Calculated properties

Sb substitution for Si at the Si-terminated NiSi₂(111) ∥ O-terminated α-quartz SiO₂(0001) CSL interface, solute replacing the most open Si atom, one per 0.88 nm², 7:4 surface-cell coincidence, 19.1° rotation, strain on SiO₂ 2.4% and 2.4% by r²SCAN (remark: not checked against measurements; an idealized interface, with no sites tried inside the SiO2; the partner has distorted) => segregation energy from a substitutional site in bulk NiSi2 (negative if bound) -2.51 eV
adsorbate-free monoclinic HfO₂(1̄11), band of the rock of CH3 bonded to N (the higher in wavenumber of 2 such; one mode per cell) at the reacting site after the step SiMe3(NMe2) → SiMe3* + NMe2*, cell covering 1.3 square nanometres by GGA-PBEsol (remark: not checked against measurements; the product may have lower forms; rough, from few k-points) => infrared intensity (per cell, summed over both in-plane directions) 3.6 km/mol
Q³ α-cristobalite SiO₂(101) surface (4.9 SiOH nm⁻²), band of the O-H stretch of hydrogen-bonded OH bonded to Al and Si (one mode per cell) at the reacting site after the step Al-O-H* + Hf(NMe2)4 → Al-O-Hf(NMe2)3* + HNMe2 (earlier: AlMe3 monomer binds at O-H and loses Me as CH4, then H2O replaces the grafted group's Me with OH, releasing CH4 (twice)), cell covering 1.6 square nanometres by r²SCAN+rVV10 (remark: not checked against measurements; the product may have lower forms) => infrared intensity (per cell, field normal to the surface) 0.2 km/mol
clean Si(111) 2×2 adatom structure, reaction SiF4(g) → SiF3* + F* (dissociative adsorption; SiF3 goes to the Si rest atom and F to the Si adatom) at an adatom and the nearest rest atom (bare Si and bare Si), calculated in a cell of 1.54 square nanometers by r²SCAN+rVV10 => length of the new Si-Si bond in the product 2.32 Å, length of the new F-Si bond in the product 1.60 Å
α-alumina (space group R3̄c), (C_Al–Mg_Al) defect complex, C1-symmetric defect with net charge -1 by HSE06 at r²SCAN's lattice => mean distance from C to 3 O neighbours (for the defect's C) 1.391 Å
the aqueous cleavage of the Hf-O bond of Hf(OH)3-OHf(OH)3 (a cluster model of HfO2) by H3PO4, 2 further explicit waters, etchant at 1 mol/L, a path on which the metal first binds the new group by r²SCAN-D4/SMD//B3LYP-D4 (remark: this method missed its lab check; in ωB97M-V/SMD it lies below a neighboring minimum, so is no barrier from that side; includes the metal's uptake of water; the metal may hold too few waters; forms with a further bridge, which can be much lower, were left out) => Gibbs energy of the second transition state relative to the separated reactants (H transfer, 25 °C) -89.2 kJ/mol, Gibbs energy of the fourth transition state relative to the separated reactants (Hf-O forms, 25 °C) -130.4 kJ/mol
wurtzite gallium nitride (space group P6₃mc), (As_N–Mn_Ga) defect complex, charge +2, spin 1, about C3v symmetry, nucleus: Ga with 4 N at 1.91 to 2.01 Å, 2.91 Å from the atom with the most spin, mean of 3 alike by DD-PBE0 on HSE06 geometries => quadrupole coupling eQVzz/h of ⁶⁹Ga 27.5 MHz, net spin on the atom (in its Voronoi cell) 0.008 electrons
AbbA BaC-stacked antiparallel heterobilayer of CdCl₂ on GaSe, stacking notation starts at the bottom, capitals mark anions, common in-plane lattice imposed on the layers by DFT-LDA (remark: not checked against measurements) => valence band maximum relative to the vacuum above -5.918 eV, conduction band minimum relative to the vacuum above -4.116 eV
Rh in place of one Mo atom 3.0 Å below the Mo(100) surface by rev-vdW-DF2 (remark: this method missed its lab check on pure metals) => substitution energy (Rh taken from solid Rh, Mo returned to solid Mo) 0.60 eV, segregation energy (from the like site 4.6 Å deep, negative if this site is favored) 0.26 eV
amorphous InGaZnO4 (cooled at 3 K/ps), Zn atom (bonded to 4 O at 1.89 to 2.11 Å), defect-free, quenched sample 6 by r²SCAN (remark: such values missed their lab check; a learned potential made the glass; the sign means little, as η is near 1) => quadrupole coupling C_Q of ⁶⁷Zn -27.2 MHz, field-gradient asymmetry η 0.98
antiparallel MgBr₂/HfSe₂ heterobilayer with AbC BaC stacking (MgBr₂ on top), stacking notation starts at the bottom, capitals mark anions, common in-plane lattice imposed on the layers by HSE06 on r²SCAN+rVV10 geometries (remark: not checked against measurements) => computed band gap 1.38 eV
the reaction Rh(C2H4)2(acac)* → Rh(CH3C(O)CHC(CH2)O)(C2H4)2* + H* on Rh(211) precovered with 7.9 O per nm², 1.78 nm² cell, acac: acetylacetonate by rev-vdW-DF2 (remark: this method missed its lab check on clean surfaces' barriers; the surface itself rearranges; it binds differently on the clean surface) => energy of the transition state less that on the clean surface, both relative to the gas 2.29 eV
Si-F bond breaking on halogen-etched silicon with H2O as the attacking species (Si(SiH₃)₃-F cluster, aq.), associative pathway in pure water, 6 extra explicit H2O by ωB97M-V/C-PCM//B3LYP-D4 (remark: this method missed its lab check; the change with temperature is unreliable; rough, as its top isn't a saddle) => log10 of the Eyring rate per bond in s⁻¹ (80 °C, in pure water) -0.6, log10 of the Eyring rate per bond in s⁻¹ (160 °C, in pure water) 0.1
Nb_Sn in free-standing monolayer 1T-SnS₂ by HSE (remark: such values missed their lab check) => transition level above valence band (+1/0) 1.20 eV, transition level below conduction band (+1/0) 1.32 eV, transition level relative to the vacuum level (+1/0) -6.24 eV, transition level above valence band (0/-1) 2.00 eV, transition level below conduction band (0/-1) 0.52 eV, transition level relative to the vacuum level (0/-1) -5.44 eV
O₂* → 2 O* on CH₂CHCH₂-precovered Ir(211) (1.8 CH₂CHCH₂/nm²), 1.09 nm² of surface per periodic cell by optB88-vdW//rev-vdW-DF2 (remark: not checked against measurements) => reaction energy (each species adsorbed separately) -2.47 eV
bare (111) surface of cubic bixbyite In₂O₃, surface In atom (bonded to 5 O, and to Cl of the adsorbate; 0.8 Å below the adsorbate-free surface's top heavy atom) beside reacted ZrCl4 (split into Cl3Zr (on In and O) and Cl (on In)), surface concentration Γ = 0.56 nm⁻² by r²SCAN on r²SCAN+rVV10 geometries (remark: other products may be lower) => Bader charge of In (ground state) 1.90 e, Bader charge of In (with the core hole, counting its charge) 2.31 e
amorphous In-Ga oxide (In:Ga = 1:2), O atom (bonded to 1 In and 2 Ga; to 2 In and 2 Ga without the defect; 3.15 Å from the defect) at interstitial H (charge +1; as a hydroxyl; nearest metals Ga at 2.4 Å, Ga at 2.5 Å, In at 3.0 Å, Ga at 3.2 Å and Ga at 3.3 Å) by r²SCAN (remark: such values missed their lab check; a learned potential made the glass; includes a lasting rearrangement of the glass) => quadrupole coupling C_Q of ¹⁷O 4.43 MHz, field-gradient asymmetry η 0.43
6-atom Bi cluster on the bare GaAs(110) surface, energetically best arrangement flat on the substrate by r²SCAN+rVV10 => shortest Bi-Bi distance within the cluster 2.99 Å, shortest distance to a surface Ga atom 2.71 Å, net Bader charge on the cluster 0.47 e, net Hirshfeld spin moment on the cluster 0.0 μB, adhesion energy against the free cluster frozen in this shape (positive if bound) 7.12 eV
wurtzite AlN (space group P63mc), Li on Al's site next to O on N's site, charge 0, spin 1/2, about Cs symmetry, nucleus: Al with 4 N at 1.87 to 1.91 Å, 1.89 Å from the atom with the most spin, mean of 2 alike by r²SCAN on HSE06 geometries (remark: the isotropic part lacks core polarization) => isotropic ²⁷Al hyperfine coupling a -25.1 MHz, axial ²⁷Al hyperfine coupling b (A∥ = a + 2b) 0.68 MHz
Si dangling bond with two Si and one O back bonds near the Si(001)/HfO₂ interface, 0.6 Å into the Si from interface 2, the lower (001) face of Si against HfO2, total charge 0, reaction: among the atoms of Si• + HF, a step that breaks Hf-F and O-Hf and forms Si-F by HISS (remark: one path at one site in one model; the reactants have a lower arrangement; not checked against measurements) => energy of the initial state relative to the neutral dangling bond alone and HF in the gas -0.51 eV
missing arsenic atom near the interface of Al₀.₂₅Ga₀.₇₅As coherently grown on GaAs(001), GaAs side of interface 1, depth 3.5 Å, 4 Ga first neighbours by HSE (remark: one site in one model) => net spin moment (charge state 0) 1 μB, shortest distance across the vacancy, Ga-Ga (charge state 0) 2.89 Å, largest Hirshfeld spin of one atom, on Ga (charge state 0) 0.31 μB
3C-SiC (space group F-43m), Au on Si's site, 3C polytype, charge -1, spin 1, about C3v symmetry, nucleus: Si with 4 C at 1.82 to 1.90 Å, 3.06 Å from the atom with the most spin, mean of 3 alike by HSE (remark: the ground state is unsure; the isotropic part lacks core polarization) => isotropic ²⁹Si hyperfine coupling a -6.12 MHz, axial ²⁹Si hyperfine coupling b (A∥ = a + 2b) -0.49 MHz
slab of Ge(110) whose top-layer atoms are each capped with one H, etch step F2(g) → F (on the site's neighbour Ge) + F (on the site's own Ge), with the surface's Ge-Ge (the named bond) parted (the first reaction of F2 near the Ge-Ge chain bond of (*Ge)(*GeH)2GeF), computational cell spanning 1.36 nm² in the surface plane by RPBE//r²SCAN+rVV10 (remark: not checked against measurements) => reaction energy (from the separated reactants to the product) -4.69 eV
amorphous Ga2O3, Ga atom (bonded to 5 O; 3.37 Å from the defect) at interstitial H (charge -1; as a hydroxyl; nearest metals Ga at 2.5 Å, Ga at 2.6 Å, Ga at 3.1 Å, Ga at 3.1 Å and Ga at 3.2 Å) by r²SCAN (remark: not checked against measurements; a learned potential made the glass; metals trap two of the electrons; includes a lasting rearrangement of the glass; without the cell's charged background, about 0.2 eV higher per unit of positive charge; with the core hole its sign may differ) => initial-state Ga 1s binding-energy shift (relative to its element's mean in the defect-free film) 0.01 eV, initial-state Ga 1s binding-energy shift (relative to the same atom without the defect) -0.03 eV